Calculated properties

Task: estimate the MS-B86bl result for a nanosheet of orthorhombic Ge2Si3C5 (#44) (1 layer).
Answer: DOS within ~0.2 eV of EF 0.120 states/eV per atom

Q: What does r2SCAN+D3(BJ) give for an Y atom occupying a La lattice site in rhombohedral La2SnI2 (#166) (1 in 14)?
A: The unit-cell parameter a is 4.608 Å, the lattice constant c is 32.60 Å, the mean dopant–neighbour distance over the 6 closest atoms is 3.151 Å and the relative change in volume per atom is -0.957 %.

Task: estimate the LDA result for a Ti atom occupying a Sb lattice site in monoclinic Na2ScSbTe4 (#10) (1 in 4).
Answer: total magnetization of the cell 0.997 μ_B and largest local spin magnetic moment μ_spin 0.823 μ_B

Task: estimate the HSE06 result for a neutral Sb-on-In antisite (site 7 of 8) in monoclinic In4P2AsSb (#6) (32-atom cell, from the pure elements) (remark: doubtful: it includes the strain energy of another functional's geometry).
Answer: defect formation energy 2.2 eV

Q: What does HSE06 give for I substituting for S in KNaS (Pnma) (1 in 8)?
A: The ΔE_sub is 2.0 eV.

Q: What does PBEsol give for a neutral vacant Hf site in tetragonal MgHfRh4Zn2 (#123) (32-atom cell, from the pure elements)?
A: The defect formation energy is 5.3 eV.

Q: What does r2SCAN give for a tetragonal Ti2WNi(1 1 0) slab (#123) (4.4 Å film)?
A: The work function φ is 4.3 eV.

Task: estimate the r2SCAN result for a neutral vacant Ni site (site 3 of 3) in hexagonal Ni7Sn (#187) (24-atom cell).
Answer: DOS within ~0.4 eV of EF 1.120 states/eV per atom, near-EF spin polarization -61.38 %, total magnetization of the cell 10.2 μ_B and largest local spin magnetic moment μ_spin 0.838 μ_B

Q: What does PBEsol+DMFT give for orthorhombic Co3IrGa4 (#47)?
A: The largest persistent d-electron local moment in the paramagnet is 0.286 μ_B, the instantaneous d-shell moment (maximum over sites) is 1.388 μ_B and the quasiparticle mass enhancement is 1.549.

Task: estimate the PBEsol result for tetragonal V2RhGa (#139).
Answer: second-order elastic constant C33 286.8 GPa, second-order elastic constant C44 130.2 GPa, VRH Poisson's ratio 0.333, longitudinal acoustic velocity (polycrystalline average) 6.041 km s⁻¹, transverse wave speed cT in a polycrystalline solid 3.026 km s⁻¹ and Debye temperature (elastic) 427.7 K

Task: estimate the r2SCAN result for the (10-11) surface of BaBi2O6 (P-31m) (14.8 Å film).
Answer: calculated energy gap 1.6 eV
Experiment gives bulk BaBi2O6 (P-31m) an optical gap of 2.6 eV (diffuse reflectance).

Q: What does r2SCAN give for the (110) surface of Al2CS (I-42d) (10.6 Å film)?
A: The ionization potential (IP) is 5.3 eV.